First-principles data

TASK predicts that a-ZrO2/a-Al2O3 interface with a nearby oxygen vacancy (at a depth of 3.1 Å in amorphous ZrO2 from interface 2, 2-fold coordinated by Zr) (remark: one site in one model; not converged with the cell's size; a lower structure may be missing; the same calculation in HSE06 missed its lab check) has a U_eff = E(q+1) + E(q−1) − 2E(q) at q = +1 of 0.50 eV.
HISS gives N_O in low-density a-InGaZnO4 (5.24 g/cm³) (3-fold O site, pre-defect distances 1.80/1.87 Å to Ga and 1.95 Å to Zn) (remark: a learned potential made the glass; not checked against measurements, and a related check on crystals missed; a single hole may be bound too weakly; one site in one model) a correlation energy U of 1.29 eV.
HSE06 hybrid DFT gives a C vacancy near the interface of SiO2 on the polar faces of 4H-SiC (6.4 Å into the 4H-SiC from interface 1, the Si face, (0001), of 4H-SiC against SiO2, at a site bonded to 4 Si) (remark: one site in one model; this method missed its lab check) a U_eff = E(q+1) + E(q−1) − 2E(q) at q = +1 of 0.07 eV, a U_eff = E(q+1) + E(q−1) − 2E(q) at q = 0 of 1.08 eV and a U_eff = E(q+1) + E(q−1) − 2E(q) at q = -1 of 0.06 eV.
HSE06 (relaxed in HSE06) gives N on O's site in amorphous In-Ga oxide (In:Ga = 3:1) (at an O site originally bonded to Ga at 1.82 Å, In at 2.23 Å, In at 2.24 Å) (remark: a learned potential made the glass; not checked against measurements, and a related check on crystals missed; one site in one model) a correlation energy U of -0.14 eV.
HSE06 hybrid DFT predicts that substitutional N at the O site in a-InGaZnO with In:Ga:Zn = 5:1:6 (O site, defect-free cell: d(O–Zn) = 1.99, 2.12 Å, d(O–In) = 2.05, 2.31 Å) (remark: a learned potential made the glass; not checked against measurements, and a related check on crystals missed; a single hole may be bound too weakly; one site in one model) has a correlation energy U of 1.24 eV.
HSE06 hybrid DFT gives substitutional N at the O site in a-InGaZnO with In:Ga:Zn = 1:1:2 (O site, d(O–Zn) = 1.96, 1.97, 2.12 Å and d(O–In) = 2.17 Å in the defect-free cell) (remark: a learned potential made the glass; not checked against measurements, and a related check on crystals missed; a single hole may be bound too weakly; one site in one model) a correlation energy U of 0.89 eV.
r2SCAN meta-GGA predicts that a Si dangling bond with three Si back-bonds in the near-interface region of Si(001) covered by SiO2, model 3 (distance from interface 2 into the Si: 0.9 Å) (remark: one site in one model; the same calculation in HSE06 failed its lab check) has a U_eff = E(q+1) + E(q−1) − 2E(q) at q = 0 of 0.98 eV.
r2SCAN meta-GGA gives amorphous indium zinc oxide (1:2 In:Zn) with one O replaced by N (averaged over sites) (remark: a learned potential made the glass; not checked against measurements, and a related check on crystals missed; a single hole may be bound too weakly) a correlation energy U of 0.14 eV.
r2SCAN meta-GGA predicts that oxygen interstitial (O_i) in amorphous In2O3 (O_a–O_b peroxo species when q = 0, r(O_a–In) = 2.16, 2.22 Å, r(O_b–In) = 2.11, 2.33, 2.53 Å) (remark: a learned potential made the glass; not checked against measurements, and a related check on crystals missed; a single hole may be bound too weakly; one site in one model) has a correlation energy U of -0.18 eV.
HSE06 hybrid DFT gives interstitial O in amorphous In-Ga-Zn oxide (In:Ga:Zn = 1:4:1) (at a site where it rests at charge 0 as a peroxide ion, with O bonded to Ga at 1.89 Å, In at 2.11 Å, and O bonded to Ga at 1.94 Å, Zn at 2.10 Å) (remark: a learned potential made the glass; not checked against measurements, and a related check on crystals missed; a single hole may be bound too weakly; one site in one model) a correlation energy U of -0.23 eV.
DD-PBE0 predicts that N on O's site in amorphous In-Ga oxide (In:Ga = 1:5) (at an O site originally bonded to Ga at 1.85 Å, Ga at 1.86 Å, In at 2.18 Å) (remark: a learned potential made the glass; not checked against measurements, and a related check on crystals missed; a single hole may be bound too weakly; one site in one model) has a correlation energy U of 0.21 eV.
r2SCAN meta-GGA gives interstitial-type O defect near the boundary of non-crystalline Al2O3 on non-crystalline InGaZnO4 (3.9 Å into the amorphous InGaZnO4 from interface 1, bonded to 1 Ga + 2 O at charge +2, bonded to 1 Ga + 2 In at charge -2) (remark: one site in one model; the same calculation in HSE06 missed its lab check) a U_eff = E(q+1) + E(q−1) − 2E(q) at q = -1 of 0.11 eV.
r2SCAN meta-GGA predicts that Ga on As's site near the interface of pseudomorphic Al0.25Ga0.75As on GaAs(001) (4.9 Å into Al0.25Ga0.75As from interface no. 1, site having 1 Al and 3 Ga atoms as bonding partners) (remark: one site in one model; the same calculation in HSE06 missed its lab check) has a U_eff = E(q+1) + E(q−1) − 2E(q) at q = 0 of 0.30 eV and a U_eff = E(q+1) + E(q−1) − 2E(q) at q = -1 of 0.36 eV.
HSE06 hybrid DFT predicts that interstitial-type O defect near the boundary of non-crystalline HfO2 on non-crystalline InGaZnO4 (1.8 Å into the amorphous HfO2 from interface 1, bonded to 3 Hf at charge +2, bonded to 1 Ga + 2 Hf + 1 In at charge -2) (remark: one site in one model; the defect moves or rebonds away from this site; this method missed its lab check) has a U_eff = E(q+1) + E(q−1) − 2E(q) at q = 0 of 1.84 eV.
TASK predicts that a vacant O site near the interface of SiO2 on the (110) surface of Si0.75Ge0.25 strained to Si (at a depth of 4.7 Å in amorphous SiO2 from interface 2, 2-fold coordinated by Si) (remark: one site in one model; the same calculation in HSE06 missed its lab check) has a U_eff = E(q+1) + E(q−1) − 2E(q) at q = +1 of -3.14 eV.
HSE06 hybrid DFT predicts that substitutional N at the O site in a-InGaZnO with In:Ga:Zn = 1:2:1 (averaged over sites) (remark: a learned potential made the glass; not checked against measurements, and a related check on crystals missed; a single hole may be bound too weakly) has a correlation energy U of 0.06 eV.